Computed values

Formula & Case & Method & Ta–O(leaving group) Wiberg bond index & Charge of the central Ta in Knizia's intrinsic atomic orbital scheme [e] & Partial charge on the leaving oxygen from intrinsic atomic orbital analysis [e] \\
\hline
third intermediate along the aqueous H$_3$PO$_4$ etching pathway of Ta$_2$O$_5$, modeled as Ta-O bond cleavage in the TaO(OH)$_2$-OTaO(OH)$_2$ cluster & 6 further explicit waters, etchant at 1 mol/L, a path on which the metal first binds the new group; at this point: with the bond whole and a new group other than water on the metal & ωB97M-V/SMD//B3LYP-D4 & 0.27 & 2.01 & -0.70 \\